DFT results

Within DFT (PBEsol), Mn2Mo (C2/m) is found to have a net moment of 0.77 μB per atom.